Simulation summary

HSEsol predicts that O-site Cl (site 2 of 2) in a sheet of MoO<sub>2</sub>Br<sub>2</sub> (molybdenum dibromide dioxide) (x_Cl = 25%) has a valence band maximum below the vacuum level of 6.74 eV.

GGA-PBE predicts that rhombohedral CdHgZn<sub>3</sub>S<sub>5</sub>(11-20) surface (#160) (5.9-Å-thick slab) has a valence band maximum below the vacuum level of 5.98 eV.

DFT-LDA predicts that the InGaAl2N4(010) surface (No. 8) (6.5 Å thick film) has a valence band maximum below the vacuum level of 5.87 eV.

DFT-LDA predicts that the (11-20) surface of GaAlNAs (P3m1) (5.3 Å film) has a valence band maximum below the vacuum level of 5.28 eV.

DFT-LDA predicts that a nanosheet of Ga<sub>8</sub>Te<sub>3</sub>SeS<sub>4</sub> (remark: doubtful) has a valence band maximum below the vacuum level of 5.60 eV.

HSE predicts that phenacite-type germanium nitride(0001) surface (7.8-Å-thick slab) has a valence band maximum below the vacuum level of 6.75 eV.

DFT-LDA gives the (100) face of orthorhombic SiO<sub>2</sub> (silica) (#33) (5.1-Å-thick slab) a valence band maximum below the vacuum level of 8.73 eV. In the lab, SiO2 (amorphous) shows an ionisation energy of 9.4 eV.

r2SCAN+D3(BJ) gives a sheet of 2H-WSSe (P63mc) (3 layers) (remark: doubtful) a valence band maximum below the vacuum level of 5.83 eV.

DFT-LDA gives a sheet of SnSSe (P2/m) (1 layer) a valence band maximum below the vacuum level of 6.49 eV.

PBE+D3(BJ) predicts that a nanosheet of monoclinic ScNbP<sub>2</sub>Br<sub>2</sub> (#6) (2L) (remark: doubtful) has a valence band maximum below the vacuum level of 5.69 eV.

PBE+D3(BJ) predicts that a sheet of HfS3 (P21/m) (2 layers) has a valence band maximum below the vacuum level of 5.87 eV.

GGA-PBEsol gives monoclinic YSc<sub>2</sub>AlN<sub>4</sub>(010) surface (#12) (4.8-Å-thick slab) a valence band maximum below the vacuum level of 3.18 eV.

GGA-PBE gives trigonal MgZnO<sub>2</sub>(11-20) surface (#156) (4.9-Å-thick slab) a valence band maximum below the vacuum level of 5.35 eV.

PW91 predicts that trigonal PbSiC<sub>2</sub>(11-20) surface (#156) (5.1-Å-thick slab) has a valence band maximum below the vacuum level of 4.48 eV.

GGA-PBE gives the (11-20) surface of AgGaO2 (P3m1) (7.8 Å film) a valence band maximum below the vacuum level of 6.07 eV.

PBEsol+D3(BJ) gives the (10-10) face of AlN (aluminum nitride) (10.8-Å-thick slab) a valence band maximum below the vacuum level of 5.73 eV. Experiment gives AlN (P63mc) an ionisation energy of 9.5 eV (air-exposed epitaxial film, unchanged after sputter and anneal, synchrotron ARUPS).